DFT results

| Formula | Symmetry | System | Functional | Mean atomic volume [Å³ per atom] |
|---|---|---|---|---|
| Mn2NiCuSb2 (manganese nickel copper antimonide) | R3m, No. 160 | under uniaxial strain of -1.6% in the [0001] direction | PET-OMat-S (machine-learned potential) | 18.0 |
| BAl2NP2 | P3m1, No. 156 | - | PBEsol+D3(BJ) | 13.7 |
| MgZn3Te4 | Amm2 | -0.75% biaxial strain in the (001) plane | DFT (PBEsol) | 29.0 |
| Sr2TiNbO6 (strontium titanium niobium oxide) | P4/mmm, No. 123 | - | DFT (PBEsol) | 12.4 |